DFT results

We ran HSE06 hybrid DFT on FrNaF2 (P4/nmm, #129) and found that its calculated minimum direct energy gap is 7.15 eV, its calculated band gap including spin-orbit coupling is 6.62 eV and its calculated direct band gap with SOC is 6.78 eV.